Simulation summary

When Zr2Co2Ir2ZnIn [P-4m2] is calculated with r²SCAN + spin-orbit coupling, the magnetic anisotropy energy density is -5.84 MJ/m³ and the magnetic anisotropy energy (MAE) is -2.3 meV per magnetic atom.

We ran r²SCAN + spin-orbit coupling on NiPd6Sb [#12] and found that its magnetic anisotropy energy density is 0.25 MJ/m³ and its magnetic anisotropy energy (MAE) is 0.19 meV per magnetic atom.

When Co3Pd4 [C2/m] is calculated with r²SCAN + spin-orbit coupling, the magnetic anisotropy energy density is 0.52 MJ/m³, the magnetic anisotropy energy (MAE) is 0.10 meV per magnetic atom, the μ₀H_a is 1.4 T, the dimensionless magnetic hardness (κ) is 0.88 and the BH_max limit is 167 kJ/m³.

When MnRh5Al4 [#123] is calculated with r²SCAN + spin-orbit coupling, the magnetic anisotropy energy density is -0.12 MJ/m³ and the magnetic anisotropy energy (MAE) is -0.10 meV per magnetic atom.

We ran r²SCAN + spin-orbit coupling on Fe2Co3Ni4 [#12] and found that its magnetic anisotropy energy density is 0.072 MJ/m³, its magnetic anisotropy energy (MAE) is 0.0049 meV per magnetic atom, its μ₀H_a is 0.11 T, its dimensionless magnetic hardness (κ) is 0.18 and its BH_max limit is 134 kJ/m³.

We ran r²SCAN + spin-orbit coupling on Ni14GaSb [#123] and found that its magnetic anisotropy energy density is 0.050 MJ/m³ and its magnetic anisotropy energy (MAE) is 0.0046 meV per magnetic atom.

We ran r²SCAN + spin-orbit coupling on Ca2FeNi3Ge4 [#115] and found that its magnetic anisotropy energy density is -0.42 MJ/m³ and its magnetic anisotropy energy (MAE) is -0.43 meV per magnetic atom.

When CoRhAl2 [#123] is calculated with r²SCAN + spin-orbit coupling, the magnetic anisotropy energy density is 0.064 MJ/m³ and the magnetic anisotropy energy (MAE) is 0.020 meV per magnetic atom.

We ran r²SCAN + spin-orbit coupling on BiCmV2O8 [I-4m2] and found that its magnetic anisotropy energy density is 1.53 MJ/m³ and its magnetic anisotropy energy (MAE) is 1.6 meV per magnetic atom.

We ran r²SCAN + spin-orbit coupling on HfMnAu4 [P4/mmm] and found that its magnetic anisotropy energy density is 0.42 MJ/m³, its magnetic anisotropy energy (MAE) is 0.28 meV per magnetic atom, its μ₀H_a is 2.3 T, its dimensionless magnetic hardness (κ) is 1.57 and its BH_max limit is 43 kJ/m³.

When MnSnSb [#69] is calculated with r²SCAN + spin-orbit coupling, the magnetic anisotropy energy density is 1.97 MJ/m³ and the magnetic anisotropy energy (MAE) is 0.80 meV per magnetic atom.

When Sc3TiCo4 [#123] is calculated with r²SCAN + spin-orbit coupling, the magnetic anisotropy energy density is -0.051 MJ/m³ and the magnetic anisotropy energy (MAE) is -0.0095 meV per magnetic atom.

When Ti4CrMn5 [#123] is calculated with r²SCAN + spin-orbit coupling, the magnetic anisotropy energy density is 0.076 MJ/m³, the magnetic anisotropy energy (MAE) is 0.011 meV per magnetic atom, the μ₀H_a is 0.56 T, the dimensionless magnetic hardness (κ) is 0.90 and the BH_max limit is 23 kJ/m³.

When Mn3VSe8 [#166] is calculated with r²SCAN + spin-orbit coupling, the magnetic anisotropy energy density is -1.37 MJ/m³ and the magnetic anisotropy energy (MAE) is -0.55 meV per magnetic atom.

When Fe3Rh4Zn [#47] is calculated with r²SCAN + spin-orbit coupling, the magnetic anisotropy energy density is 0.14 MJ/m³, the magnetic anisotropy energy (MAE) is 0.032 meV per magnetic atom, the μ₀H_a is 0.24 T, the dimensionless magnetic hardness (κ) is 0.28 and the BH_max limit is 239 kJ/m³.

When LaFe4Si [#65] is calculated with r²SCAN + spin-orbit coupling, the magnetic anisotropy energy density is 0.79 MJ/m³ and the magnetic anisotropy energy (MAE) is 0.11 meV per magnetic atom.